Formula, Symmetry, System, Theory, Electronic DOS in a window of about ±0.2 eV centered on the Fermi energy [states/eV per atom]
TaNb2N3, P-6m2, "ε_biax = +2.25% in the (0001) plane, all other strains zero", LAK, 0.045